Formula, Space group, System, Method, Remark, Result
Fr2NaScBr2Cl4, I4/mmm, -, AM05, -, reciprocal of the direction-averaged inverse hole effective mass 1.593 m0
RuGe2, C2/m, at 5 GPa, MGGAC, "doubtful: the average over energy may be far from the value at the Fermi level itself, and can even change the other way", electronic DOS in a window of about ±0.2 eV centered on the Fermi energy 0.151 states/eV per atom
TiSiSb, P4/nmm, -, HSE, doubtful: it includes the strain energy of another functional's geometry, formation energy from the elements -0.52 eV atom⁻¹
tetragonal Pb3Hf2O7, #139, in the unit cell of Ba3Hf2O7, HSE, -, average nearest-neighbor distance 2.234 Å; mean distance between the Pb site and its first-shell neighbors 2.914 Å
tetragonal Ba3Ti2S7, #139, P = 0.5 GPa, optPBE-vdW, -, average volume per atom 24.4 Å3/atom
tetragonal Cu2InGaS4, #82, [001]–[110] shear strain: +3.6%, r²SCAN, -, strain energy 3.650 meV/atom; shear stress component 1.633 GPa
tetragonal IrIn6, #123, -1% (001) biaxial strain, GGA-PBEsol, -, lowest Γ-point phonon frequency excluding acoustic modes (imaginary reported as negative) 25.99 cm⁻¹
orthorhombic MgCdZn4Se2Te4, #21, -, LDA, -, "reciprocal of the direction-averaged inverse hole effective mass 0.222 m0; energy of mixing ΔE_mix (reference states: CdZn2SeTe2 and MgZn2SeTe2, both in space group I-4m2) -0.684 meV/atom"